DFT results

formula & space group & system & theory & remark & result & experimental value \\
\hline
WAlCN & Pnnm & - & r2SCAN meta-GGA & - & mass density 10.48 g/cc; cohesive energy (E_coh) 6.53 eV/atom & - \\
NaBaAlWO6 & P63mc & - & r2SCAN meta-GGA & - & enthalpy of formation -2.72 eV/atom & - \\
Nb4Si & C2/m & - & r2SCAN meta-GGA & - & mass density 7.75 g/cc; formation energy with respect to competing phases 56 meV per atom; cohesive energy (E_coh) 6.42 eV/atom; DOS at the Fermi level 0.77 per eV per atom & Nb4Si (phase not stated): density = 8.01 g/cm³ (pycnometric) \\
tetragonal Cs2ErInBr2Cl4 & P4/mnc & - & HSE06 hybrid DFT & 4f levels left out & computed Eg^dir 4.16 eV; computed band gap with SOC 4.06 eV & - \\
orthorhombic SmAsS & Pnma & - & the free ion's multiplets & - & 300 K effective moment of the f-block ion in the free-ion limit 1.6 μ_B & - \\
wurtzite CdO & P63mc & - & HSE06 hybrid DFT & - & computed Eg^dir 1.11 eV & CdO (phase not stated): smallest direct gap = 2.28 eV (100 K, thermoreflectance) \\
monoclinic Au2Ir2Te5 & P21/m & - & r2SCAN+rVV10 & - & enthalpy of formation -0.17 eV/atom & - \\
BaMnTaN3 & P21 & - & r2SCAN meta-GGA & - & maximum on-site magnetic moment 3.71 μ_B; Js 0.00 T; lowest energy among non-FM spin configurations, referenced to FM -94 meV per magnetic atom & - \\
monoclinic Ge3As6S & P21/m & - & r2SCAN+rVV10 & - & total magnetic moment per atom 0.00 Bohr magnetons per atom & - \\
monoclinic Zr5Al3C2 & C2/c & no spin & r2SCAN meta-GGA & - & cell volume per atom 17.2 Å3/atom & - \\
hexagonal Ru2B3(10-10) surface & P63/mmc & - & r2SCAN meta-GGA & - & surface energy σ 2.67 J/m² & - \\
cubic Hf3Pd4Ge & Im-3m & - & r2SCAN meta-GGA & - & enthalpy of formation -0.45 eV/atom & - \\
Mn2RuP & P4/mmm & double counting: fixed, kelvin: 600 & r2SCAN+DMFT at 600 K with a fixed double counting & - & magnetic-ion share of the DMFT DOS at the gap edge where that share is smaller (0 if gapless or if a wide band sets the gap) 0.00 % & - \\
Mg3Au2Al5 & C2 & - & r2SCAN meta-GGA & - & cell volume per atom 18.3 Å3/atom & - \\
NiHfSe4 & P-1 & - & r2SCAN+rVV10 & - & maximum on-site magnetic moment 1.20 μ_B; Js 0.00 T & - \\
tetragonal NaMnAs & P4/nmm & - & r2SCAN+rVV10 & - & enthalpy of formation -0.67 eV/atom & - \\
monoclinic CBi & C2/m & - & r2SCAN+rVV10 & - & cell volume per atom 23.0 Å3/atom & - \\
Ti2P & Pnnm & (010) surface & r2SCAN meta-GGA & - & surface energy σ 2.29 J/m² & - \\
orthorhombic SeIBr & Pna21 & - & r2SCAN+D4 & - & total magnetic moment per atom 0.00 Bohr magnetons per atom & - \\
hexagonal strontium digermanide & P63/mmc & - & r2SCAN+rVV10 & - & shear modulus of elasticity 36 GPa; Young's modulus (Y) 88 GPa & - \\
tetragonal NiMnF4 & I41md & - & r2SCAN+U & - & cell volume per atom 12.1 Å3/atom & - \\
SrNi5 & P6/mmm & - & r2SCAN meta-GGA & - & enthalpy of formation 0.02 eV/atom & - \\
monoclinic U4Co4GaAl & P2/m & - & r2SCAN meta-GGA & - & shear modulus of elasticity 86 GPa; Young's modulus (Y) 220 GPa & - \\
trigonal MgAl2Se4 & P-3m1 & - & r2SCAN+rVV10 & - & total magnetic moment per atom 0.00 Bohr magnetons per atom & - \\
rhombohedral HfMoC2 & R3m & - & r2SCAN meta-GGA & - & cell volume per atom 11.4 Å3/atom & - \\
orthorhombic MnRhO2(SeO3) & Pna21 & - & r2SCAN+U+rVV10 & - & cell volume per atom 11.2 Å3/atom & - \\
rhombohedral K4Al14Sb9 & R3 & - & r2SCAN meta-GGA & - & enthalpy of formation -0.21 eV/atom & - \\
cubic MnN2 & Fd-3m & - & r2SCAN meta-GGA & - & total magnetic moment per atom 0.00 Bohr magnetons per atom & - \\
tetragonal Rb3NiO2 & P41212 & - & HSE06 hybrid DFT & - & computed Eg^dir 2.77 eV & - \\
monoclinic CuHgO2 & P21/c & - & r2SCAN meta-GGA & - & cell volume per atom 13.1 Å3/atom & - \\
monoclinic Y2TaS5 & P21/m & - & r2SCAN+rVV10 & - & enthalpy of formation -1.89 eV/atom & - \\
Ni2Pd9InSe2 & P4/mmm & - & r2SCAN meta-GGA & the magnetic order is undecided & total magnetic moment per atom 0.17 Bohr magnetons per atom & - \\